Computed values

Task: estimate the GGA-PBEsol result for a neutral Y-on-Pd antisite (4-fold site) in tetragonal Y₂Pd₃CuGa₄ (#115) (30-atom supercell, referenced to the pure elements).
Answer: formation energy E_f 1.64 eV

Q: What does HSE06 hybrid DFT give for a neutral Hg vacancy (site 3 of 3) in Cd2Hg3STe4 (Cm) (30-atom cell, from the pure elements) (remark: doubtful: it includes the strain energy of another functional's geometry)?
A: The formation energy E_f is 2.17 eV.

Q: What does optPBE-vdW give for a neutral Ca-on-Ag antisite in Ca2Ag (Pnma) (24-atom cell, Ca-rich) (remark: doubtful: it includes the strain energy of another functional's geometry)?
A: The formation energy E_f is 0.89 eV.

Q: What does HSE06 hybrid DFT give for a neutral Pd vacancy in orthorhombic PdAu₅In₂ (#55) (32-atom supercell, referenced to the pure elements) (remark: doubtful: it includes the strain energy of another functional's geometry)?
A: The formation energy E_f is 1.11 eV.

Q: What does r2SCAN meta-GGA give for a neutral Pt vacancy (site 3 of 4) in monoclinic Y₃Pt₈Cu (#8) (36-atom supercell, referenced to the pure elements) (remark: doubtful: it includes the strain energy of another functional's geometry)?
A: The formation energy E_f is 2.06 eV.

Task: estimate the vdW-DF2 result for a neutral Zn vacancy in orthorhombic Mg₃ZnO₄ (#44) (32-atom supercell, referenced to the pure elements) (remark: doubtful: it includes the strain energy of another functional's geometry).
Answer: formation energy E_f 4.77 eV

Task: estimate the GGA-PBEsol result for a neutral Ge vacancy (site 3 of 9) in Sn7Ge9 (Cm) (48-atom cell, Sn-rich) (remark: doubtful: a label or description may not fit the structure that was computed).
Answer: formation energy E_f 0.28 eV

Task: estimate the DFT-LDA result for a neutral Ge vacancy (site 6 of 6) in SnGe6Si (Cm) (32-atom cell, from the pure elements).
Answer: formation energy E_f 2.48 eV

Task: estimate the HSE06 hybrid DFT result for a neutral Pd-on-Ca antisite in tetragonal Ca₂RhPdN (#123) (40-atom supercell, referenced to the pure elements) (remark: doubtful: it includes the strain energy of another functional's geometry).
Answer: formation energy E_f 1.95 eV

Task: estimate the GGA-PBEsol result for a neutral Sn vacancy in rhombohedral LiSnAs (#166) (24-atom supercell, referenced to the pure elements) (remark: doubtful).
Answer: formation energy E_f 1.56 eV

Q: What does r2SCAN meta-GGA give for a neutral O vacancy (site 1 of 3) in Pb3Mn3P2TeO14 (P321) (46-atom cell, from the pure elements) (remark: not the ground state)?
A: The formation energy E_f is 4.48 eV.

Q: What does r²SCAN+SOC give for a neutral Se vacancy (site 1 of 2) in orthorhombic Pb₇Se₄Te₃ (#71) (28-atom supercell, referenced to the pure elements) (remark: doubtful: it includes the strain energy of another functional's geometry)?
A: The formation energy E_f is 2.31 eV.

Q: What does PET-MAD-S 1.6 (machine-learned potential) give for a neutral Te vacancy (next to 1 Mo and 2 Ta) in monoclinic TaMo₃Se₆Te₂ (#8) (24-atom supercell, referenced to the pure elements) (remark: doubtful: it includes the strain energy of another functional's geometry)?
A: The formation energy E_f is 2.39 eV.

Task: estimate the r2SCAN meta-GGA result for a neutral Ca-on-Sn antisite in Ca3Sn (P63/mmc) (24-atom cell, Sn-rich).
Answer: formation energy E_f 4.90 eV

Q: What does HSE06 hybrid DFT give for a neutral Ag vacancy (site 1 of 2) in Ag2PbSnCl6 (R3) (30-atom cell, from the pure elements)?
A: The formation energy E_f is 1.05 eV.

Task: estimate the r2SCAN meta-GGA result for a neutral Cr vacancy (site 3 of 3) in trigonal CrHfCN (#156) (48-atom supercell, referenced to the pure elements).
Answer: formation energy E_f 4.19 eV

Task: estimate the r2SCAN meta-GGA result for a neutral Sr vacancy in tetragonal BaSrFe₂O₆ (#123) (40-atom supercell, referenced to the pure elements).
Answer: formation energy E_f 9.47 eV

Task: estimate the vdW-DF-C09 result for a neutral Pd vacancy (site 2 of 4) in tetragonal Ta₂CrPd₉ (#123) (24-atom supercell, referenced to the pure elements) (remark: doubtful: it includes the strain energy of another functional's geometry).
Answer: formation energy E_f 2.70 eV

Q: What does HSE06 hybrid DFT give for a neutral Zn vacancy in monoclinic CaAg₈Zn₄ (#12) (26-atom supercell, referenced to the pure elements) (remark: doubtful: it includes the strain energy of another functional's geometry)?
A: The formation energy E_f is 0.82 eV.

Task: estimate the r²SCAN+SOC result for a neutral Cu vacancy (next to 8 Al and 3 Pt) in PtNiCu2Al6 (P3m1) (30-atom cell, from the pure elements).
Answer: formation energy E_f 0.79 eV

Q: What does HSE06 hybrid DFT give for a neutral Cu vacancy (next to 11 Cu and 1 P) in tetragonal Cu₈P (#139) (27-site supercell, μ_P at the P-rich limit) (remark: doubtful: it includes the strain energy of another functional's geometry)?
A: The formation energy E_f is 0.96 eV.

Q: What does DFT-LDA give for a neutral Sr vacancy in Sr2PtH6 (Cmce) (36-atom cell, from the pure elements) (remark: doubtful: it includes the strain energy of another functional's geometry)?
A: The formation energy E_f is 6.84 eV.

Task: estimate the SevenNet-l3i5 (machine-learned potential) result for a neutral Cd vacancy in tetragonal Mg₂CdZnO₄ (#123) (32-atom supercell, referenced to the pure elements).
Answer: formation energy E_f 2.89 eV

Task: estimate the r²SCAN+D3(BJ)-ATM result for a neutral Se vacancy (site 3 of 6) in triclinic HgZn₅Se₆ (#1) (24-atom supercell, referenced to the pure elements).
Answer: formation energy E_f 1.76 eV

Task: estimate the r2SCAN meta-GGA result for a neutral H interstitial in Rb4KI5 (Immm) (30-atom cell, from the pure elements).
Answer: formation energy E_f 2.11 eV

Task: estimate the r2SCAN meta-GGA result for a neutral Ir-on-Y antisite in cubic YIrZn₄ (#216) (24-atom supercell, referenced to the pure elements) (remark: doubtful).
Answer: formation energy E_f 3.78 eV

Q: What does HSE06 hybrid DFT give for a neutral O vacancy (next to 2 Ni and 1 Te) in triclinic NiTeO₄ (#2) (36-atom supercell, referenced to the pure elements) (remark: doubtful: it includes the strain energy of another functional's geometry)?
A: The formation energy E_f is 1.35 eV.

Task: estimate the HSE06 hybrid DFT result for a neutral Na vacancy in NaAgIn2Te4 (I-4) (32-atom cell, from the pure elements) (remark: doubtful: it includes the strain energy of another functional's geometry).
Answer: formation energy E_f 2.83 eV

Q: What does r²SCAN+rVV10 give for a neutral Mg vacancy (13-fold site) in hexagonal Mg₆YAg₄ (#187) (33-atom supercell, referenced to the pure elements) (remark: doubtful: it includes the strain energy of another functional's geometry)?
A: The formation energy E_f is 1.38 eV.

Task: estimate the r2SCAN meta-GGA result for a neutral Nb vacancy (site 1 of 2) in monoclinic TaNbAsP (#9) (32-atom supercell, referenced to the pure elements).
Answer: formation energy E_f 4.14 eV

Q: What does SevenNet-0 (machine-learned potential) give for a neutral Ni vacancy in tetragonal NiAuIn₄ (#123) (24-atom supercell, referenced to the pure elements)?
A: The formation energy E_f is 0.64 eV.

Q: What does AM05 give for a neutral Mg-on-Ag antisite (next to 6 Ag and 6 Ga) in monoclinic MgAg₅Ga₆ (#12) (36-atom supercell, referenced to the pure elements) (remark: doubtful: it includes the strain energy of another functional's geometry)?
A: The formation energy E_f is -0.31 eV.